Crystal, Symmetry, Case, Functional, Remark, Result
Ca2Pd4AlGe3, P-4m2, -, SOGGA, -, density of states within about 0.4 eV of the Fermi level 0.526 states/eV per atom
Ca2Mg10Al3Ga, C2, -, PBEsol, -, density of states within about 0.4 eV of the Fermi level 0.379 states/eV per atom
Ti3NSe, Cmcm, -, MS-PBEl, -, density of states within about 0.4 eV of the Fermi level 0.589 states/eV per atom
Zr2Ti3Ir, R-3m, -, r2SCAN, -, density of states within about 0.4 eV of the Fermi level 1.104 states/eV per atom
Y6PdBi2, P31m, "neutral Bi interstitial, supercell of 27 atoms", HISS, doubtful: a label or description may not fit the structure that was computed, density of states within about 0.4 eV of the Fermi level 0.774 states/eV per atom
AuAg2In4, P-1, -, r2SCAN+D3(BJ)-ATM, -, density of states within about 0.4 eV of the Fermi level 0.369 states/eV per atom
Ca2IrRhAl, Imm2, -, PBEsol, -, density of states within about 0.4 eV of the Fermi level 0.471 states/eV per atom; shear modulus (Hill average) 40.28 GPa; Young's modulus (Hill average) 105.4 GPa; Poisson's ratio (Hill average) 0.309; longitudinal speed of sound in a polycrystal 4.666 km/s; transverse speed of sound in a polycrystal 2.455 km/s
Hf4Pt4ZnCd3, P-1, -, r2SCAN, -, density of states within about 0.4 eV of the Fermi level 0.371 states/eV per atom; energy of mixing from HfPtZn and HfPtCd in the Cmcm structure 14.28 meV/atom
LaPdNi3B, P6/mmm, -, HSE12, -, density of states within about 0.4 eV of the Fermi level 0.306 states/eV per atom
Ti2CuAl3, P3m1, "neutral Ti vacancy (next to 6 Al and 6 Ti), 24-atom cell", LDA, -, density of states within about 0.4 eV of the Fermi level 0.735 states/eV per atom
CrPt6In, P4/mmm, "substitutional Sn on the In site, 1 out of 4", r2SCAN+rVV10, -, density of states within about 0.4 eV of the Fermi level 0.884 states/eV per atom; spin polarisation near the Fermi level 39.05 %; net spin moment of the cell 12.28 μB; largest spin moment on one atom 3.158 μB
ZrTiW2Si8, C222, -, AM05, -, density of states within about 0.4 eV of the Fermi level 0.317 states/eV per atom
La3TiAl2O9, Cmmm, -, HSE06, "doubtful: the run may have ended in a false, metastable or unconverged electronic or spin state", density of states within about 0.4 eV of the Fermi level 0.067 states/eV per atom; spin polarisation near the Fermi level 82.97 %
Y8P3S4, C2/m, "neutral vacancy on the S sublattice (site 3 of 3), supercell of 30 atoms", r2SCAN, -, density of states within about 0.4 eV of the Fermi level 0.402 states/eV per atom
Y3RhPd2In2Sn, Cm, "neutral Y-on-In antisite defect, supercell of 27 atoms", HISS, -, density of states within about 0.4 eV of the Fermi level 0.439 states/eV per atom
YScNb2Ge2, P4mm, "neutral vacancy on the Ge sublattice (next to 4 Nb, 1 Sc and 4 Y), supercell of 24 atoms", SCAN, -, density of states within about 0.4 eV of the Fermi level 0.851 states/eV per atom
V7Pt, Im-3m, "substitutional Cu on the Pt site, 1 out of 4", HSE06, -, density of states within about 0.4 eV of the Fermi level 0.901 states/eV per atom
TaMo2RuGe8, Pm, -, HSE06, -, density of states within about 0.4 eV of the Fermi level 0.187 states/eV per atom
Ru2CoAl3, Fmmm, "substitutional Pt on the Al site (next to 2 Co and 6 Ru), 1 out of 12", optB86b-vdW, -, density of states within about 0.4 eV of the Fermi level 0.633 states/eV per atom
YPt2Ge, P63/mmc, -, r2SCAN-L, -, density of states within about 0.4 eV of the Fermi level 0.400 states/eV per atom
D03 Fe3Ga, -, "substitutional Cu on the Fe site (next to 8 Fe), 1 out of 24", PBEsol, -, density of states within about 0.4 eV of the Fermi level 0.933 states/eV per atom; spin polarisation near the Fermi level -30.03 %; net spin moment of the cell 44.91 μB; largest spin moment on one atom 2.430 μB
In5Sn2Bi4, P2/m, -, vdW-DF3-opt2, -, density of states within about 0.4 eV of the Fermi level 0.505 states/eV per atom
Rh5Ga2Ge, Pbam, "neutral Ge-on-Ga antisite, 32-atom cell", r2SCAN+rVV10, -, density of states within about 0.4 eV of the Fermi level 0.511 states/eV per atom
CaMg2Au2, P4/mmm, "neutral Mg-on-Au antisite defect, supercell of 30 atoms", r2SCAN+SOC, -, density of states within about 0.4 eV of the Fermi level 0.432 states/eV per atom